Calculated properties

According to r2SCAN+U+rVV10 shifted to the HSE06 gap, K3Fe2Cl9 (P-3m1) has a lowest photon energy with direct absorption coefficient α_dir ≥ 1 μm⁻¹ of 2.99 eV, a theoretical absorption onset energy minus bandgap of 0.01 eV, a lowest photon energy with direct absorption coefficient α_dir ≥ 10 μm⁻¹ of 3.32 eV, an absorption coefficient at 589 nm from direct transitions of 0.00 per μm and a η_max of an ideal 0.5 μm thick solar cell (direct transitions only) of 4.7 %.